{"compound": "Ag2PdAlF6 (silver palladium aluminum fluoride)", "space_group": "P-1", "method": "r2SCAN", "site-averaged Pd spin moment (incl. induced contributions) [Bohr magnetons]": 1}
{"compound": "SbSeCl9", "space_group": "P21/m", "method": "r2SCAN+rVV10", "mean Bader atomic volume of antimony [Å3]": 12.3, "mean Bader atomic volume of selenium [Å3]": 14.6, "mean Bader atomic volume of chlorine [Å3]": 29.8}